| Compound | System | Theory | Remark | Energy barrier to migrate 10 Å from the most stable site [eV] |
|---|---|---|---|---|
| an extra Sb atom in amorphous Si3N4 | charge 0, mean over cells | DD-PBE0 on r²SCAN geometries | not checked against measurements; a learned potential made the glass; a saddle is unconfirmed; the guest binds to a flaw of the glass in some cells; a lower path may be missing | 5.51 |
| interstitial Sn in amorphous AlN | charge +1, mean over cells | HSE06 on r²SCAN geometries | not checked against measurements; a learned potential made the glass; charge or spin leaves the guest in some cells | 4.57 |
| interstitial Cu in amorphous Y2Si2O7 | charge +1, mean over cells | DFT (r2SCAN) | not checked against measurements; a learned potential made the glass | 1.54 |
| an extra Na atom in amorphous Y2O3 | charge +1, mean over cells | r²SCAN+rVV10 on r²SCAN geometries | not checked against measurements; a learned potential made the glass | 2.59 |
| an extra In atom in amorphous InGaZnO4 | charge +3, mean over cells | HSE06 on r²SCAN geometries | not checked against measurements; a learned potential made the glass; a lower path may be missing | 3.00 |
| interstitial Mn in amorphous SiO2 | charge +1, mean over cells | r²SCAN+rVV10 on r²SCAN geometries | the same calculation in r2SCAN missed its lab check; a learned potential made the glass | 0.65 |
| interstitial Ru in amorphous ZrO2 | charge +2, mean over cells | PBEsol on r²SCAN geometries | not checked against measurements; a learned potential made the glass; an electronic state is unsure; a lower path may be missing | 3.33 |
| interstitial Al in amorphous Al3O3N | charge +1, mean over cells | HSE06 on r²SCAN geometries | not checked against measurements; a learned potential made the glass; charge or spin leaves the guest in some cells; an electronic state is unsure; a lower path may be missing | 2.93 |
| interstitial Mg in amorphous TiO2 | charge +2, mean over cells | r²SCAN+rVV10 on r²SCAN geometries | not checked against measurements; a learned potential made the glass | 2.36 |
| interstitial Mo impurity in carbon-doped silicon oxide (SiCOH) with 2 CH3 per 3 Si | charge 0, mean over cells | DFT (r2SCAN) | not checked against measurements; the glass is a bond-switching model; a saddle is unconfirmed; an electronic state is unsure | 2.27 |
| interstitial Rb atom in amorphous hydrogenated silicon nitride, a-SiN:H, containing 20 at.% H | charge +1, mean over cells | DD-PBE0 on r²SCAN geometries | not checked against measurements; the glass is a bond-switching model; the guest binds to a flaw of the glass in some cells; a lower path may be missing | 2.54 |
| interstitial Na in amorphous Al3O3N | charge +1, mean over cells | PBEsol on r²SCAN geometries | not checked against measurements; a learned potential made the glass; a lower path may be missing | 2.69 |
| an extra Cu atom in organosilicate glass (SiCOH) with one methyl group to three Si | charge 0, mean over cells | HSE06 on r²SCAN geometries | not checked against measurements; the glass is a bond-switching model | 0.44 |
| interstitial Ru in amorphous LaAlO3 | charge 0, mean over cells | PBEsol on r²SCAN geometries | not checked against measurements; a learned potential made the glass | 2.26 |
| interstitial Co in amorphous GeSe2 | charge +1, mean over cells | HSE06 on r²SCAN geometries | not checked against measurements; a learned potential made the glass; the guest binds to a flaw of the glass in some cells | 0.96 |
| interstitial Rh atom in amorphous hydrogenated silicon nitride, a-SiN:H, containing 20 at.% H | charge 0, mean over cells | HSE06 on r²SCAN geometries | not checked against measurements; the glass is a bond-switching model; the guest binds to a flaw of the glass in some cells | 2.29 |
| interstitial Ba atom in amorphous hydrogenated silicon nitride, a-SiN:H, containing 20 at.% H | charge 0, mean over cells | r²SCAN+rVV10 on r²SCAN geometries | not checked against measurements; the glass is a bond-switching model; a lower path may be missing; may be too low, as a lower state was found | 4.18 |
| interstitial Co in amorphous Al2O3 | charge 0, mean over cells | PBEsol on r²SCAN geometries | not checked against measurements; a learned potential made the glass; charge or spin leaves the guest in some cells; an electronic state is unsure | 1.96 |
| one extra Ru atom in carbon-doped silicon oxide (SiCOH) with a 1:3 methyl-to-Si ratio | charge +1, mean over cells | HSE06 on r²SCAN geometries | not checked against measurements; the glass is a bond-switching model | 0.59 |
| interstitial Ru in amorphous Zn2SiO4 | charge 0, mean over cells | DD-PBE0 on r²SCAN geometries | not checked against measurements; a learned potential made the glass; charge or spin leaves the guest in some cells; an electronic state is unsure; may be too low, as a lower state was found | 2.98 |
| an extra Al atom in amorphous HfO2 | charge +1, mean over cells | r²SCAN+rVV10 on r²SCAN geometries | not checked against measurements; a learned potential made the glass; charge or spin leaves the guest in some cells; may be too low, as a lower state was found; a lower path may be missing | 3.78 |
| interstitial Co in amorphous HfO2 | charge 0, mean over cells | r²SCAN+rVV10 on r²SCAN geometries | not checked against measurements; a learned potential made the glass; a lower path may be missing | 1.95 |
| extra germanium atom in fluorosilicate glass (SiOF) with F content of 7% | charge +1, mean over cells | PBEsol on r²SCAN geometries | not checked against measurements; the glass is a bond-switching model | 0.63 |
| an extra Be atom in hydrogenated amorphous silicon carbonitride (SiCN:H) with 39% H | charge 0, mean over cells | r²SCAN+rVV10 on r²SCAN geometries | not checked against measurements; the glass is a bond-switching model; a lower path may be missing | 3.69 |
| an extra Sc atom in amorphous Si3N4 | charge +1, mean over cells | r²SCAN+rVV10 on r²SCAN geometries | not checked against measurements; a learned potential made the glass; the guest binds to a flaw of the glass in some cells; a lower path may be missing | 4.70 |
| interstitial K in amorphous Si2N2O | charge +1, mean over cells | PBEsol on r²SCAN geometries | not checked against measurements; a learned potential made the glass; the guest binds to a flaw of the glass in some cells | 4.81 |
| an extra Li atom in amorphous SiO2 of ordinary density, built by bond switching | charge +1, mean over cells | DD-PBE0 on r²SCAN geometries | not checked against measurements; the glass is a bond-switching model | 0.71 |
| an extra K atom in amorphous La2Si2O7 | charge +1, mean over cells | DD-PBE0 on r²SCAN geometries | not checked against measurements; a learned potential made the glass | 1.99 |
| interstitial Sr impurity in carbon-doped silicon oxide (SiCOH) with 2 CH3 per 3 Si | charge +2, mean over cells | r²SCAN+rVV10 on r²SCAN geometries | not checked against measurements; the glass is a bond-switching model | 1.72 |
| an extra Cs atom in hydrogenated amorphous silicon carbonitride (SiCN:H) with 39% H | charge +1, mean over cells | PBEsol on r²SCAN geometries | not checked against measurements; the glass is a bond-switching model | 0.93 |
| interstitial Cu in amorphous WO3 | charge +2, mean over cells | HSE06 on r²SCAN geometries | not checked against measurements; a learned potential made the glass; a lower path may be missing | 2.13 |
| interstitial Cu in amorphous MgSiO3 | charge +1, mean over cells | DD-PBE0 on r²SCAN geometries | not checked against measurements; a learned potential made the glass | 1.79 |